Computed values

compound	symmetry	case	theory	result
Ti2CoNiSi2	R3m	+2% (0001) biaxial strain	PBEsol+DMFT	highest long-lived on-site d-electron moment in the paramagnetic (PM) phase 0.106 μ_B; highest instantaneous on-site magnetic moment of the d electrons 1.621 μ_B; quasiparticle mass enhancement 1.136
Co3Pt2PdNi2	Pmmm	-	PBEsol+DMFT	highest long-lived on-site d-electron moment in the paramagnetic (PM) phase 1.558 μ_B; highest instantaneous on-site magnetic moment of the d electrons 1.883 μ_B; quasiparticle mass enhancement 3.715
Ba2RuPbS6	P4/mmm	-	PBEsol+DMFT	highest long-lived on-site d-electron moment in the paramagnetic (PM) phase 1.829 μ_B; highest instantaneous on-site magnetic moment of the d electrons 2.252 μ_B
Ti2Rh2Co2ZnAl	Pmmm	-	PBEsol+DMFT	highest long-lived on-site d-electron moment in the paramagnetic (PM) phase 0.304 μ_B; highest instantaneous on-site magnetic moment of the d electrons 1.577 μ_B; quasiparticle mass enhancement 1.446